{"compound": "lithium copper fluoride (Li₂CuF₅)", "space_group": "C2/c, no. 15", "method": "DFT-r2SCAN", "site magnetic moment (max.) [Bohr magnetons]": 1.19, "magnetic polarization J [T]": 0.00, "energy change from FM to the most stable non-FM ordering [meV per magnetic atom]": -45}
{"compound": "MoCs₂ICl₅", "space_group": "C2/m, no. 12", "method": "r²SCAN+U+rVV10", "site magnetic moment (max.) [Bohr magnetons]": 2.03, "magnetic polarization J [T]": 0.00, "energy change from FM to the most stable non-FM ordering [meV per magnetic atom]": -7}
{"compound": "thorium manganese nickel silicide (ThMnNiSi₂)", "space_group": "P4₂/mmc, no. 131", "method": "DFT-r2SCAN", "site magnetic moment (max.) [Bohr magnetons]": 3.18, "magnetic polarization J [T]": 0.47, "abs(P(E_F)) [%]": 17, "energy change from FM to the most stable non-FM ordering [meV per magnetic atom]": 23}
{"compound": "manganese selenide (MnSe)", "space_group": "Pnma, no. 62", "method": "DFT-PBE", "site magnetic moment (max.) [Bohr magnetons]": 1.01, "magnetic polarization J [T]": 0.40}
{"compound": "manganese titanium nitride (MnTi₃N₄)", "space_group": "P4/mmm, no. 123", "method": "DFT-r2SCAN", "site magnetic moment (max.) [Bohr magnetons]": 3.43, "magnetic polarization J [T]": 0.00, "abs(P(E_F)) [%]": 0.0, "energy change from FM to the most stable non-FM ordering [meV per magnetic atom]": -117}
{"compound": "radium magnesium rhenium oxide (Ra₂MgReO₆)", "space_group": "Fm3̄m, no. 225", "method": "DFT-r2SCAN", "site magnetic moment (max.) [Bohr magnetons]": 0.48, "magnetic polarization J [T]": 0.08, "abs(P(E_F)) [%]": 100, "energy change from FM to the most stable non-FM ordering [meV per magnetic atom]": 15}
{"compound": "platinum technetium chloride (PtTcCl₆)", "space_group": "C2/m, no. 12", "method": "r²SCAN+rVV10", "site magnetic moment (max.) [Bohr magnetons]": 1.95, "magnetic polarization J [T]": 0.00, "energy change from FM to the most stable non-FM ordering [meV per magnetic atom]": -5.4}
{"compound": "iron chromium bromide (FeCrBr₄)", "space_group": "P2/c, no. 13", "method": "r²SCAN+U+rVV10", "site magnetic moment (max.) [Bohr magnetons]": 3.61, "magnetic polarization J [T]": 0.00, "energy change from FM to the most stable non-FM ordering [meV per magnetic atom]": -8.4}
{"compound": "potassium chromium chloride (KCrCl₃)", "space_group": "C2/c, no. 15", "method": "r²SCAN+U+rVV10", "site magnetic moment (max.) [Bohr magnetons]": 3.41, "magnetic polarization J [T]": 0.00, "energy change from FM to the most stable non-FM ordering [meV per magnetic atom]": -32}
{"compound": "sodium manganese arsenide (NaMn₄As₃)", "space_group": "P4/mmm, no. 123", "method": "DFT-PBE", "site magnetic moment (max.) [Bohr magnetons]": 3.10, "magnetic polarization J [T]": 0.00, "abs(P(E_F)) [%]": 0.0, "energy change from FM to the most stable non-FM ordering [meV per magnetic atom]": -49}
{"compound": "intermetallic Mn₂Ni₄InSn", "space_group": "R3̄m, no. 166", "method": "DFT-r2SCAN", "site magnetic moment (max.) [Bohr magnetons]": 3.84, "magnetic polarization J [T]": 0.98, "abs(P(E_F)) [%]": 36, "energy change from FM to the most stable non-FM ordering [meV per magnetic atom]": 73}
{"compound": "scandium cobalt silicide (Sc₂CoSi₂)", "space_group": "C2/m, no. 12", "method": "DFT-r2SCAN", "remark": "the magnetic order is undecided", "site magnetic moment (max.) [Bohr magnetons]": 0.65, "magnetic polarization J [T]": 0.02, "abs(P(E_F)) [%]": 29, "energy change from FM to the most stable non-FM ordering [meV per magnetic atom]": 0.8}